ThPd2 (space group I4/mmm) was studied in DFT (r2SCAN), where its volume per atom equals 20.9 A^3/atom.